{"compound": "orthorhombic BIn₂Ir₂", "space_group": "Immm", "method": "MACE-MPA-0 (machine-learned potential)", "compression modulus [GPa]": 155}
{"compound": "trigonal Co₂CuTa₃", "space_group": "P3̄m1", "method": "EAM (force field)", "compression modulus [GPa]": 190}
{"compound": "orthorhombic Hf₂Mn₃TiV₆", "space_group": "Immm", "method": "PBEsol", "compression modulus [GPa]": 186}
{"compound": "orthorhombic CdO₄PbZn", "space_group": "Imma", "method": "PBEsol", "compression modulus [GPa]": 130}
{"compound": "tetragonal CuNSr₂Zn", "space_group": "P4/mmm", "method": "HSE06", "compression modulus [GPa]": 53}
{"compound": "LiZrIrGe", "space_group": "F-43m", "method": "PET-OMat-S (machine-learned potential)", "compression modulus [GPa]": 147}
{"compound": "rhombohedral BeK₂P₂Rb₂", "space_group": "R3̄m", "method": "PBEsol", "compression modulus [GPa]": 18}
{"compound": "K3TlF4", "space_group": "Pm-3m", "method": "PET-MAD-S 1.6 (machine-learned potential)", "compression modulus [GPa]": 35}